Computed values

crystal & symmetry & system & functional & remark & result \\
\hline
orthorhombic Co1 Cu5 Ti6 & Cmm2, #35 & (010) surface, 19.4 Å thick film & PBEsol & - & density of electronic states g(E) within roughly 0.2 eV on either side of the Fermi level 0.691 states/eV per atom \\
P1 S2 Sc4 Si1 & - & (100) film, film thickness ~10 Å & HSE06 & doubtful & density of electronic states g(E) within roughly 0.2 eV on either side of the Fermi level 0.213 states/eV per atom \\
tetragonal Co1 Rh8 & I4/mmm, #139 & - & HISS & not the ground state & density of electronic states g(E) within roughly 0.2 eV on either side of the Fermi level 0.662 states/eV per atom; degree of spin polarisation around E_F -20.12 %; maximum atom-resolved spin moment 2.447 μB \\
orthorhombic In3 Te1 & Pnma, #62 & (001) surface, 9.7 Å thick film & OFR2 & doubtful & density of electronic states g(E) within roughly 0.2 eV on either side of the Fermi level 0.410 states/eV per atom \\
rhombohedral As2 Pt1 Rb4 & R-3m, #166 & (11-20) surface, 8.7 Å thick film & MS-B86bl & - & density of electronic states g(E) within roughly 0.2 eV on either side of the Fermi level 0.995 states/eV per atom \\
tetragonal Nb1 Ru4 Ti3 & P4/mmm, #123 & - & PBEsol & - & density of electronic states g(E) within roughly 0.2 eV on either side of the Fermi level 0.457 states/eV per atom; G_VRH 104.1 GPa; E_Hill 272.9 GPa; C11 408.3 GPa; C12 139.8 GPa; C13 167.5 GPa \\
tetragonal Al2 Ta3 & P4/mbm, #127 & (100) surface, 10.4 Å thick film & vdW-DF3-opt2 & - & density of electronic states g(E) within roughly 0.2 eV on either side of the Fermi level 0.732 states/eV per atom \\
BaYCo4P4 & P4/mmm & (101) surface, 3.5 Å film & PBEsol & - & density of electronic states g(E) within roughly 0.2 eV on either side of the Fermi level 0.868 states/eV per atom; degree of spin polarisation around E_F -41.98 %; maximum atom-resolved spin moment 0.589 μB \\
tetragonal Au1 Co2 Hf2 & P4/mbm, #127 & (100) surface, 6.9 Å thick film & HSE06 & doubtful & density of electronic states g(E) within roughly 0.2 eV on either side of the Fermi level 0.805 states/eV per atom \\
Y2Pd2Cu3 & C2/m & (110) surface, 7.7 Å film & r²SCAN & - & density of electronic states g(E) within roughly 0.2 eV on either side of the Fermi level 0.537 states/eV per atom \\
Ti1 V5 & - & (110) film, thickness ≈ 14 Å, indexed as {211} in the underlying cubic cell, Cr substituted for the outermost V & LDA & - & density of electronic states g(E) within roughly 0.2 eV on either side of the Fermi level 1.499 states/eV per atom \\
hexagonal Al2 Pt3 & P63/mmc, #194 & (0001) surface, 6.5 Å thick film & r2SCAN+SOC & doubtful & density of electronic states g(E) within roughly 0.2 eV on either side of the Fermi level 0.352 states/eV per atom \\
In2 Ti3 & - & (10-11) film, thickness ≈ 8 Å, indexed as {411} in the underlying cubic cell, Tl substituted for the outermost In & HSE06 & - & density of electronic states g(E) within roughly 0.2 eV on either side of the Fermi level 0.429 states/eV per atom; degree of spin polarisation around E_F -15.94 %; maximum atom-resolved spin moment 1.296 μB \\
ThCr2Si2-type SrCo2Si2 & I4/mmm & (100) surface, 5.8 Å film & BLYP & - & density of electronic states g(E) within roughly 0.2 eV on either side of the Fermi level 0.615 states/eV per atom \\
orthorhombic Co1 Rh2 W1 & Ama2, #40 & (010) surface, 9.2 Å thick film & HSE06 & - & density of electronic states g(E) within roughly 0.2 eV on either side of the Fermi level 0.481 states/eV per atom; degree of spin polarisation around E_F -24.34 % \\
Al3 Ir1 Nb2 & - & (10-10) film, ≈9-Å-thick layer with the outermost Al substituted by Co, indices in the ordered crystal's lattice basis & HSE06 & - & density of electronic states g(E) within roughly 0.2 eV on either side of the Fermi level 0.306 states/eV per atom; degree of spin polarisation around E_F -6.70 %; maximum atom-resolved spin moment 2.236 μB \\